{"compound": "ZrSiC2", "space_group": "P3m1", "system": "B substituting for C (site 2 of 6), 1 in 24", "method": "DFT-LDA", "remark": "doubtful: the moment doesn't fit the electron count, so bands are partly filled on this k-mesh", "calculated largest energy gap near the Fermi level [eV]": 0.364, "calculated electronic gap between occupied and empty levels [eV]": 0.000}